[mBJ] ScSb2O4Cl [P4/mmm]: hole conductivity effective mass (directional harmonic mean) = 0.816 m_e
[DFT-PBEsol] Hf2NbIrO8 [Cmm2]: hole conductivity effective mass (directional harmonic mean) = 1.436 m_e, Voigt–Reuss–Hill shear modulus = 81.17 GPa, VRH-averaged elastic modulus E = 219.0 GPa, ν_VRH = 0.349, longitudinal wave velocity of the polycrystalline aggregate = 6.226 km s⁻¹
[DFT-r2SCAN] ZnSiGeO5 [C2/c] (remark: doubtful): hole conductivity effective mass (directional harmonic mean) = 2.514 m_e
[vdW-DF-cx] LuIn2AuO6 [P-1] (remark: doubtful): hole conductivity effective mass (directional harmonic mean) = 1.198 m_e
[DFT-PBEsol] CsKCaH4 [I4mm]: hole conductivity effective mass (directional harmonic mean) = 1.097 m_e, Voigt–Reuss–Hill shear modulus = 11.88 GPa, VRH-averaged elastic modulus E = 29.26 GPa, stiffness matrix element C11 = 41.86 GPa, stiffness matrix element C12 = 8.04 GPa
[vdW-DF-cx] Ag2Hg2Sc2TeS5 [P1] (remark: doubtful): hole conductivity effective mass (directional harmonic mean) = 0.594 m_e
[DFT-r2SCAN] Pb5Sn2S5Se2 [R3m] (remark: doubtful: the gap is so narrow that the bands may be inverted): hole conductivity effective mass (directional harmonic mean) = 0.116 m_e
[DFT-r2SCAN] Hg4BeS4Se [R3m] (remark: doubtful: the gap is so narrow that the bands may be inverted): hole conductivity effective mass (directional harmonic mean) = 0.094 m_e